{"compound": "cubic TaIr7", "space_group": "Fm-3m", "system": "neutral point defect V_Ir (next to 10 Ir and 2 Ta), 32-atom cell, Ta-rich", "method": "PET-OMat-S (machine-learned potential)", "defect formation enthalpy ΔHf [eV]": 1.93}
{"compound": "orthorhombic V3RuRh4", "space_group": "Amm2", "system": "neutral point defect v_Ru, 32-atom cell, from the pure elements", "method": "DFT-PBEsol", "defect formation enthalpy ΔHf [eV]": 2.40}
{"compound": "cubic TiAl7", "space_group": "Fm-3m", "system": "neutral point defect V_Ti, 32-atom cell, Ti-rich", "method": "DFT (LDA)", "remark": "doubtful: it includes the strain energy of another functional's geometry", "defect formation enthalpy ΔHf [eV]": 1.40}
{"compound": "trigonal TaNb3Co8", "space_group": "P3m1", "system": "neutral point defect V_Co (site 1 of 4), 36-atom cell, from the pure elements", "method": "PET-OMat-S (machine-learned potential)", "defect formation enthalpy ΔHf [eV]": 1.96}
{"compound": "W3VS4Se4", "space_group": "P3m1", "system": "neutral S vacancy (site 1 of 4), 36-atom cell, from the pure elements", "method": "DFT-r2SCAN", "remark": "doubtful: it includes the strain energy of another functional's geometry", "defect formation enthalpy ΔHf [eV]": 3.42}
{"compound": "Li2MgTiO4", "space_group": "I-4m2", "system": "neutral O vacancy (6-fold site), 40-atom cell, from the pure elements", "method": "DFT (LDA)", "remark": "doubtful: it includes the strain energy of another functional's geometry", "defect formation enthalpy ΔHf [eV]": 6.74}
{"compound": "tetragonal Ga5Al2As7", "space_group": "I-4m2", "system": "neutral point defect V_Al, 28-atom cell, from the pure elements", "method": "PET-OMAD-S (machine-learned potential)", "defect formation enthalpy ΔHf [eV]": 3.48}
{"compound": "NiAsS", "space_group": "P213", "system": "neutral S-on-As antisite, 24-atom cell, from the pure elements", "method": "DFT (LDA)", "remark": "doubtful: it includes the strain energy of another functional's geometry", "defect formation enthalpy ΔHf [eV]": 0.09}
{"compound": "ZrTiMoIr", "space_group": "F-43m", "system": "neutral Ti-on-Ir antisite, 32-atom cell, from the pure elements", "method": "PET-MAD-S 1.6 (machine-learned potential)", "defect formation enthalpy ΔHf [eV]": 2.06}
{"compound": "monoclinic Ga7AlP8", "space_group": "Pm", "system": "neutral point defect V_P (site 3 of 6), 32-atom cell, from the pure elements", "method": "r2SCAN+D3(BJ)", "defect formation enthalpy ΔHf [eV]": 4.09}
{"compound": "trigonal LiSrCuF6", "space_group": "P312", "system": "neutral point defect V_F, 27-atom cell, from the pure elements", "method": "DFT-r2SCAN", "defect formation enthalpy ΔHf [eV]": 2.37}
{"compound": "monoclinic GaAl4P4Sb", "space_group": "Cm", "system": "neutral point defect V_P (site 1 of 4), 30-atom cell, from the pure elements", "method": "DFT-r2SCAN", "defect formation enthalpy ΔHf [eV]": 4.47}
{"compound": "trigonal AlB7P6As2", "space_group": "P3m1", "system": "neutral point defect B_P (site 1 of 6), 48-atom cell, from the pure elements", "method": "DFT-PBEsol", "defect formation enthalpy ΔHf [eV]": 2.32}
{"compound": "monoclinic Pd3Zn2O8", "space_group": "C2/m", "system": "neutral point defect Pd_i, 26-atom cell, from the pure elements", "method": "r2SCAN+rVV10", "defect formation enthalpy ΔHf [eV]": 2.26}
{"compound": "hexagonal Yb2Sn", "space_group": "P6_3/mmc", "system": "neutral point defect Sn_Yb (11-fold site), 36-atom cell, Sn-rich", "method": "DFT-PBEsol", "defect formation enthalpy ΔHf [eV]": -0.30}
{"compound": "tetragonal VCoPt14", "space_group": "P4/mmm", "system": "neutral point defect Co_Pt (site 3 of 5), 32-atom cell, from the pure elements", "method": "DFT-r2SCAN", "remark": "doubtful", "defect formation enthalpy ΔHf [eV]": 0.06}